Task: estimate the r2SCAN+rVV10 result for the reaction In-O + H2 → In-H + H-O of one molecule with one In-O bond in non-crystalline In2O3 (at one 2.05 Å bond picked for a low product, with the attacked In bonded to 5 O, and the leaving O to 3 In at angles of 100° and 141° to the bond, with the molecule beside it, before it reacts) (remark: a learned potential made the glass).
Answer: net atomic charge on the attacked In (Bader) 1.90 e, Bader charge of the leaving oxygen -1.26 e, net atomic charge of the molecule's attacking H from Bader analysis -0.09 e and Bader charge q(H) of the transferred atom 0.06 e